Crystal, Symmetry, System, Theory, Remark, B local moment for q = 0 (PAW sphere) [μB]
InAl3P4, No. 215, "B interstitial (B_i), ordered alloy", r²SCAN, the spin is unsure; a lower state may be missing, 0.25